DFT results

HSE06 hybrid DFT run on SnPdSe3 in C2/m, #12 finished: electronic permittivity = 8.51, refractive index = 2.92, birefringence = 0.713, reflectance below the gap = 0.239, electronic polarisability = 22.6 Å³ per formula unit
HSE06 hybrid DFT run on WZnSrBaO6 in F-43m, #216 finished: electronic permittivity = 4.23, refractive index = 2.06, birefringence = 0.000, reflectance below the gap = 0.119, electronic polarisability = 16.1 Å³ per formula unit
HSE06+SOC run on monoclinic YKRb2F6, positive charge carriers (holes) (remark: The holes are so heavy that they may hop rather than move in bands, which the calculation assumes) finished: Seebeck coefficient at 300 K (doping 1e+18 per cm³) = 837 μV/K, Seebeck coefficient at 300 K (doping 1e+19 per cm³) = 639 μV/K, Seebeck coefficient at 300 K (doping 1e+20 per cm³) = 440 μV/K, Seebeck coefficient at 300 K (doping 1e+21 per cm³) = 242 μV/K
r²SCAN+SOC run on ordered Na0.5Li1.5Si3 in Pnma, #62, positive charge carriers (holes) (remark: The undoped crystal's own electrons and holes change the coefficient by 10 μV/K or more up to 10¹⁸ per cm³ at 300 K, up to 10¹⁹ at 600 K and up to 10²⁰ at 900 K, and the second set's often at heavier doping and lower temperature too. Those values hang on the gap, and on giving electrons and holes the same relaxation time. r2SCAN usually makes a gap too narrow. HSE06 gives these bands a gap of 0.47 eV) finished: Seebeck coefficient at 300 K (doping 1e+18 per cm³) = 409 μV/K, Seebeck coefficient at 300 K (doping 1e+19 per cm³) = 243 μV/K, Seebeck coefficient at 300 K (doping 1e+20 per cm³) = 82 μV/K, Seebeck coefficient at 300 K (doping 1e+21 per cm³) = 18 μV/K
r²SCAN+U run on K2Ni3F8 in C2/m finished: mean on site force constant (K) = 54 N/m, mean on site force constant (Ni) = 235 N/m, mean on site force constant (F) = 110 N/m
r²SCAN+rVV10 run on InCd2AgS4 in I-42m, #121 finished: vibrational free energy (50 K) = 31 meV/atom, vibrational free energy (100 K) = 25 meV/atom, vibrational free energy (200 K) = 2 meV/atom, vibrational free energy (298 K) = -31 meV/atom, vibrational free energy (600 K) = -176 meV/atom, vibrational free energy (1000 K) = -428 meV/atom
HSE06+SOC run on ordered Hg0.5Cd0.5Te in Cm, #8 finished: undoped conductivity over relaxation time (third, 300 K) = 0.00014 ×10¹⁸ per Ω m s, undoped conductivity over relaxation time (third, 600 K) = 0.032 ×10¹⁸ per Ω m s, undoped conductivity over relaxation time (third, 900 K) = 0.23 ×10¹⁸ per Ω m s
r²SCAN+SOC run on potassium nonahydridorhenate in P-62m, #189, electrons in the conduction band finished: Seebeck coefficient at 300 K (doping 1e+18 per cm³) = -766 μV/K, Seebeck coefficient at 300 K (doping 1e+19 per cm³) = -568 μV/K, Seebeck coefficient at 300 K (doping 1e+20 per cm³) = -369 μV/K, Seebeck coefficient at 300 K (doping 1e+21 per cm³) = -168 μV/K
r2SCAN meta-GGA run on ordered Mg0.5Cd0.5GeP2 in I-4, #82 finished: mean linear thermal expansion (100 K) = 1.2 ppm/K, mean linear thermal expansion (200 K) = 4.1 ppm/K, mean linear thermal expansion (300 K) = 5.3 ppm/K, mean linear thermal expansion (400 K) = 5.8 ppm/K, mean linear thermal expansion (500 K) = 6.1 ppm/K, mean linear thermal expansion (700 K) = 6.3 ppm/K
r2SCAN meta-GGA run on LaCaNaH6 in P3, #143 finished: rms displacement at 298 K (H, c) = 0.161 Å, rms displacement at 298 K (H, perpendicular to c) = 0.167 Å
r2SCAN meta-GGA run on sodium metasilicate in Cmc21, #36 (remark: signs depend on the cell's orientation) finished: ions' part of the Pockels coefficient (r33) = -0.50 pm/V, ions' part of the Pockels coefficient (r23) = 0.24 pm/V, ions' part of the Pockels coefficient (r42) = 0.20 pm/V, ions' part of the Pockels coefficient (r51) = 0.08 pm/V, ions' part of the Pockels coefficient (r13) = 0.07 pm/V
r²SCAN+SOC run on SrCaZnSbAs in Cmc21, electrons (remark: The undoped crystal's own electrons and holes change the coefficient by 10 μV/K or more up to 10¹⁸ per cm³ at 900 K, and the second set's often at heavier doping and lower temperature too. Those values hang on the gap, and on giving electrons and holes the same relaxation time. r2SCAN usually makes a gap too narrow. HSE06 gives these bands a gap of 0.83 eV) finished: Seebeck coefficient at 900 K (doping 1e+18 per cm³) = -304 μV/K, Seebeck coefficient at 900 K (doping 1e+19 per cm³) = -346 μV/K, Seebeck coefficient at 900 K (doping 1e+20 per cm³) = -171 μV/K, Seebeck coefficient at 900 K (doping 1e+21 per cm³) = -77 μV/K